Computed values

## single Co adatom on the Ru(0001) surface whose outermost layer is one-quarter Sb
transition-state theory on RPBE with PBEsol's prefactor results
remark: not checked against measurements; the added element's arrangement is assumed; the prefactor is assumed, and may be tenfold off
atomic exchange rate per path, adatom with surface atom, at 25 °C: 7.9 s⁻¹
atomic exchange rate per path, adatom with surface atom, at 100 °C: 1600 s⁻¹
atomic exchange rate per path, adatom with surface atom, at 250 °C: 720000 s⁻¹
atomic exchange rate per path, adatom with surface atom, at 400 °C: 2.1e+07 s⁻¹

## Al adatom on Ta(100)
transition-state theory on PBEsol with r2SCAN+rVV10's prefactor results
remark: the same calculation in r2SCAN+rVV10 missed its lab check on barriers; the prefactor is assumed, and may be tenfold off
atomic exchange rate per path, adatom with surface atom, at 25 °C: 9e-18 s⁻¹
atomic exchange rate per path, adatom with surface atom, at 100 °C: 9.2e-12 s⁻¹
atomic exchange rate per path, adatom with surface atom, at 250 °C: 6.6e-05 s⁻¹
atomic exchange rate per path, adatom with surface atom, at 400 °C: 0.42 s⁻¹

## Pb adatom on Pd(100)
transition-state theory on r2SCAN+rVV10 with PBEsol's prefactor results
remark: this method missed its lab check on barriers; the slab's magnetism may be an artefact; the prefactor is assumed, and may be tenfold off
atomic exchange rate per path, adatom with surface atom, at 25 °C: 8.4e-07 s⁻¹
atomic exchange rate per path, adatom with surface atom, at 100 °C: 0.0041 s⁻¹
atomic exchange rate per path, adatom with surface atom, at 250 °C: 65 s⁻¹
atomic exchange rate per path, adatom with surface atom, at 400 °C: 14000 s⁻¹

## single Co adatom on Co(0001) with 25% of the surface-layer atoms replaced by Sb
transition-state theory on RPBE results
remark: not checked against measurements; the adatom is metastable, as it's lower once it enters or rearranges the surface; the added element's arrangement is assumed; the prefactor is assumed, and may be tenfold off
atomic exchange rate per path, adatom with surface atom, at 25 °C: 36 s⁻¹
atomic exchange rate per path, adatom with surface atom, at 100 °C: 5300 s⁻¹
atomic exchange rate per path, adatom with surface atom, at 250 °C: 1.6e+06 s⁻¹
atomic exchange rate per path, adatom with surface atom, at 400 °C: 3.7e+07 s⁻¹

## single adsorbed copper atom on (111)-oriented gold strained 1.5% in biaxial tension
transition-state theory on PBEsol with r2SCAN+rVV10's prefactor results
remark: not checked against measurements; the prefactor is assumed, and may be tenfold off
atomic exchange rate per path, adatom with surface atom, at 25 °C: 0.026 s⁻¹
atomic exchange rate per path, adatom with surface atom, at 100 °C: 17 s⁻¹
atomic exchange rate per path, adatom with surface atom, at 250 °C: 28000 s⁻¹
atomic exchange rate per path, adatom with surface atom, at 400 °C: 1.7e+06 s⁻¹

## In adatom on Cu(110)
transition-state theory on PBEsol with r2SCAN+rVV10's prefactor results
remark: the same calculation in r2SCAN+rVV10 missed its lab check on barriers; the prefactor is assumed, and may be tenfold off
atomic exchange rate per path, adatom with surface atom, at 25 °C: 5.2e+06 s⁻¹
atomic exchange rate per path, adatom with surface atom, at 100 °C: 6.6e+07 s⁻¹
atomic exchange rate per path, adatom with surface atom, at 250 °C: 1.2e+09 s⁻¹
atomic exchange rate per path, adatom with surface atom, at 400 °C: 5.8e+09 s⁻¹